ωB97M-V//ωB97X-D3(BJ) predicts that gaseous LaCl3(PH3) (name: trichloro(phosphine)lanthanum) (remark: not checked against measurements) has a vertical ionization energy of 10.84 eV, an adiabatic ionization energy of 9.30 eV, a vertical electron affinity of 0.39 eV, an adiabatic electron affinity of 0.96 eV and an anion vertical detachment energy of 1.27 eV.
r2SCAN ΔSCF on HSE06 geometries gives an Al atom (bonded to 5 O at 1.79 to 1.91 Å; 5.5 Å into the amorphous Al2O3 from the interface) in a stack of cation-terminated In$_{0.5}$Ga$_{0.5}$As(001) capped with Al$_2$O$_3$ (remark: atoms' shifts narrowly missed their lab check; one small model of the interface; the alloy is an ordered stand-in; the frozen core made Al's shifts 12% off in test molecules) a core-level Al 2p binding-energy shift (relative to the mean line inside the amorphous Al2O3) of 0.00 eV.
PBE0-D3(BJ)/SMD//B3LYP-D4 predicts that Al-N bond breaking by acid hydrolysis (H$_3$O⁺, aqueous) in the Al(OH)$_2$(H$_2$O)-NHAl(OH)$_2$(H$_2$O) cluster model of AlN (1 M etchant, +3 explicit H2O, hydrolytic cleavage) (remark: this method missed its lab check; includes the metal's uptake of water; the metal may hold too few waters; forms with a further bridge, which can be much lower, were left out) has a Gibbs energy of the reactant complex relative to the separated reactants (25 °C) of -27.9 kJ/mol, a Gibbs energy of the transition state relative to the separated reactants (Al-N breaks, 25 °C) of 29.4 kJ/mol and a Gibbs energy of the product complex relative to the separated reactants (25 °C) of -68.0 kJ/mol.
harmonic transition-state theory on r2SCAN+rVV10//rev-vdW-DF2 gives the surface reaction AlH(CH$_3$)Cl_ads → AlHCl_ads + CH$_3$_ads on Al$_3$Ti(110), Al termination (remark: the same calculation in rev-vdW-DF2 missed its lab check on barriers; the saddle is mainly another motion than the bond's breaking) a log10 of the forward rate constant in s⁻¹ (200 °C) of 6.1, a log10 of the forward rate constant in s⁻¹ (300 °C) of 7.3, a log10 of the forward rate constant in s⁻¹ (400 °C) of 8.1, a log10 of the backward rate constant in s⁻¹ (300 °C, per site at unit coverages) of 10.9 and a log10 of the reaction probability per collision from the gas (300 °C) of 0.0.
r2SCAN-D4//ωB97X-D3(BJ) gives the gas-phase dissociative ionization e⁻ + ZnEt2(OMe2) → ZnEt2⁺ + Me2O + 2 e⁻ (remark: not checked against measurements) a thermochemical threshold energy at 0 K of 8.10 eV.
r2SCAN+rVV10//rev-vdW-DF2 gives the reaction Co(Me-amd)* → Co* + Me-amd* on Al/Co-terminated CoAl(110) (Me-amd: N,N'-dimethylacetamidinate) (remark: this method puts whole depositions too far uphill; the energy of spin polarization is rev-vdW-DF2's; the program warned about an electronic state; the slab's lower magnetic state isn't used) a reaction energy (each species adsorbed separately) of -0.11 eV.
ωB97M-V//ωB97X-D3(BJ) predicts that the electron-induced dipolar dissociation of gaseous ClNO into Cl⁻ and NO⁺ (remark: not checked against measurements) has a thermochemical threshold energy at 0 K of 7.30 eV.
B3LYP-D4/C-PCM gives the aqueous Y(OH)$_2$(H$_2$O)-OY(OH)$_2$(H$_2$O) + HF$_2$⁻ reaction (Y–O cleavage, Y$_2$O$_3$ cluster model) (microsolvated by 3 extra waters, 1 mol/L etchant, metal binds the entering ligand first) (remark: this method missed its lab check; the metal has fewer neighbors than in many solids, so may react far more easily than its film; the metal may hold too few waters; ωB97M-V's barriers on metals are below measured ones; forms with a further bridge, which can be much lower, were left out) a Gibbs energy rise at 25 °C (between the two points that set ωB97M-V's barrier) of 43.6 kJ/mol.
harmonic transition-state theory on optB88-vdW//rev-vdW-DF2 predicts that the decomposition of *Al(C$_2$H$_5$)$_3$ to *Al(C$_2$H$_5$)$_2$ and *C$_2$H$_5$ over Al-terminated θ-CuAl$_2$(001) already covered by 21.9 Cu adatoms per nm² (1.46 nm² surface supercell) (remark: the same calculation in rev-vdW-DF2 missed its lab check on clean surfaces' barriers; the layer has a lower arrangement that the search missed; the surface itself rearranges; counts from the reactant's rearranged layer; the layer is metastable; may be too fast, as any rise to the separated fragments isn't counted) has a log10 of the reaction probability per collision from the gas (300 °C) of 0.0.
ωB97M-V//ωB97X-D3(BJ) gives the gas-phase dissociation TaCl5(thf) → TaCl4(thf) + Cl (thf: tetrahydrofuran) (remark: not checked against measurements) a bond dissociation energy at 0 K of 3.57 eV.
RPBE//rev-vdW-DF2 gives CHCHCHCHCHC* on mixed Ru/Si-terminated RuSi(110) (CsCl structure) (remark: the same calculation in rev-vdW-DF2 missed its lab check) a formation energy (against CH4(g) and H2(g)) of 9.41 eV.
PBEsol gives orthorhombic antipolar ZrO$_2$ (space group No. 61, Pbca) containing barium on 3.12% of its cation sites and charge-balancing oxygen vacancies on 1.56% of its O sites (in-plane lattice fixed to the polar phase's (001) plane at -2% biaxial strain, most stable orientation of this phase, one Zr$_{31}$BaO$_{63}$ special quasirandom structure) (remark: not checked against measurements) a shortest edge of the pseudocubic cell of 4.951 Å, a middle edge of the pseudocubic cell of 5.170 Å and a longest edge of the pseudocubic cell of 5.278 Å.
r2SCAN+rVV10 gives one H2 molecule in a-Si$_4$O$_5$N$_2$ (at rest in the lowest-energy site of one cell, centered 2.89 Å from the nearest atom of the pristine glass, shortest contact H–O 2.73 Å) (remark: a learned potential made the glass) a Bader charge of the molecule of 0.00 e, a bond length in the molecule of 0.747 Å, a largest displacement of an atom of the glass of 0.04 Å and a strain energy of the glass of 0.00 eV.
HISS predicts that Si on N's site in wurtzite GaN (P63mc) (net spin 1 μB at charge +2 and 2 μB at charge +1, in a metastable form at charge +1) (remark: it has rearranged away from the named sites; one charge is never the lowest (negative U); the same atoms are lower as another defect; this method missed its lab check) has a transition level above valence band (+2/+1) of 2.84 eV and a transition level below conduction band (+2/+1) of 1.22 eV. When GaN (P63mc) is measured, the defect level below the conduction band is 29 meV (for Si, donor, from zero-field 1s-2p transition energy taken as 3/4 of binding energy, magneto-optical 1s-2p+ absorption).
r2SCAN molecular dynamics gives a primary knock-on magnesium atom in Mg1 O1 (Fm-3m) ([-0.1 0.11 -1] recoil in a 184-atom cell at 0 K, 6-fold O coordination, launched 8° from the vector to a bonded neighbour, initial line of flight passing 0.3 Å from the O atom 2.1 Å ahead) a farthest excursion of the struck atom (after a recoil of 61.6 eV) of 2.01 Å, a farthest excursion of the struck atom (after a recoil of 74 eV) of 2.30 Å, a farthest excursion of the struck atom (after a recoil of 88.7 eV) of 4.78 Å, a farthest excursion of the struck atom (after a recoil of 97.2 eV) of 4.71 Å and a farthest excursion of the struck atom (after a recoil of 106 eV) of 4.33 Å.
RPBE//rev-vdW-DF2 predicts that the reaction Ta((CH3)3CN)(N(CH3)2)3* → Ta(N(CH3)2)3* + (CH3)3CN* on Al-terminated Al3Ta(110) (remark: this method puts whole depositions too far uphill) has a reaction energy (each species adsorbed separately) of -0.31 eV.
r2SCAN-D4/SMD//B3LYP-D4 with no outer waters gives the aqueous conversion of [Y(OH)(H2O)7]²⁺ (dodecahedral, singlet) to [Y(OH)(H2O)6]²⁺ (pentagonal bipyramidal, singlet) (reaction balanced with liquid water) (remark: not checked against measurements) a standard Gibbs energy change at 25 °C of 7.3 kJ/mol.
r2SCAN-D4//ωB97X-D3(BJ) gives the In(AsH$_3$) + Cl⁻ channel of DEA to gaseous InCl(AsH$_3$) (remark: not checked against measurements) a thermochemical threshold energy at 0 K of 0.90 eV.
RPBE//rev-vdW-DF2 gives the reaction Ir(CH2CHCH2)3(g) + 3/2 H2(g) → Ir(s) + 9/2 C2H4(g) (remark: this method missed its lab check, putting depositions too far uphill) an electronic reaction energy of -0.84 eV, a reaction free energy with each gas at 1 bar (200 °C) of -2.62 eV, a reaction free energy with each gas at 1 bar (300 °C) of -3.00 eV and a reaction free energy with each gas at 1 bar (400 °C) of -3.38 eV.
LDA predicts that Ca-substituted wurtzite ZnO (8.33% cation-site substitution) ((0001) film, in-plane biaxial strain +1%, a single quasi-random Zn$_{44}$Ca$_4$O$_{48}$ configuration) (remark: the same calculation in r2SCAN+rVV10 missed its lab check) has an optical permittivity perpendicular to c of 4.74 and an optical permittivity along c of 4.78.
r²SCAN predicts that Al1 N1 (P6$_3$mc) (hexagonal wurtzite, compressive loading parallel to [2-1-10], cell otherwise free to deform) has a Young's modulus (at small strain) of 351 GPa.
rev-vdW-DF2 predicts that SiCl$_2$SiCl$_3$ on tetragonal WSi$_2$(112) with Si termination (remark: some starts fell apart, so it may be short-lived) has a shortest bond from adsorbate Si to surface Si of 2.34 Å, a longest Cl-Si bond length within the adsorbate of 2.08 Å and a Si-Si bond length within the adsorbate of 2.35 Å.
HSE06 predicts that a Si vacancy near the interface of SiO2 on 4H-SiC(11-20) (0.7 Å into the 4H-SiC from interface 2, at a site bonded to 3 C + 1 O, Fermi level at the VBM of 4H-SiC, against Si) (remark: one site in one model; the defect moves or rebonds away from this site; not checked against measurements) has a formation energy (charge 0) of 4.61 eV.
r²SCAN gives an O atom (bonded to 3 In, 1 Ga and 1 Zn; to 2 In, 1 Ga and 1 Zn without the defect; 3.11 Å from the defect) at an O vacancy holding two H (charge 0; as two H on metals; the missing O was bonded to 1 In, 1 Ga and 2 Zn; nearest metals Ga at 1.9 Å, Zn at 2.1 Å, Zn at 3.1 Å, In at 3.3 Å and In at 3.4 Å) in InGaZnO$_4$ (amorphous, quench rate = 270 K/ps) (remark: not checked against measurements; a learned potential made the glass; includes a lasting rearrangement of the glass; with the core hole its sign may differ) an initial-state O 1s binding-energy shift (relative to its element's mean in the defect-free film) of 0.27 eV and an initial-state O 1s binding-energy shift (relative to the same atom without the defect) of 0.08 eV.